First-principles data

compound & space group & theory & E_form [eV atom⁻¹] \\
\hline
ScPt2In & P63/mmc & TM & -0.84 \\
CaSnTe2 & P4/mmm, #123 & r2SCAN & -1.09 \\